Computed values

Task: estimate the r2SCAN ΔSCF on r2SCAN+rVV10 geometries result for a surface Zr atom (bonded to 6 O, and to Br of the adsorbate; 1.6 Å below the adsorbate-free surface's top heavy atom) beside intact adsorbed HBr on hydroxylated monoclinic ZrO2(-111), with 4.5 bridging OH per nm² (coverage 0.75 per nm²) (remark: its lab check passed, but had no case like this; at best metastable, as a reacted form is lower; less sure for a transition metal in a compound).
Answer: XPS chemical shift of Zr 3d5/2 from the substrate component -0.22 eV, initial-state contribution to the Zr 3d5/2 core-level shift relative to the substrate peak -0.31 eV and final-state (screening) contribution to the Zr 3d5/2 binding energy shift from the substrate line 0.09 eV